Computed values

Compound	Space group	Case	Functional	Lattice thermal conductivity along the most conductive direction at 300 K (BTE, r2SCAN+U) [W/m-K]	κ_l,avg (300 K, isotopically pure, BTE, r²SCAN+U) [W/m-K]	Four-phonon contribution to the total scattering rate of heat-carrying phonons at 300 K (BTE, r2SCAN+U) [%]	MFP above which phonons contribute half of κ_L at 300 K from the Boltzmann transport equation with r²SCAN+U [nm]	r2SCAN+U phonon thermal conductivity in the a direction at 300 K from Boltzmann transport theory [W/m-K]	κ_lat,b (300 K, BTE, r²SCAN+U) [W/m-K]
monoclinic Cu2AgNaO4	C2/m	temperature: 300	r²SCAN+U	27.04	10.89	15.8	14.9	2.30	27.04
monoclinic sodium cuprate(III) (NaCuO2)	C2/m	temperature: 300	r²SCAN+U	39.99	18.69	13.6	24.7	6.27	39.99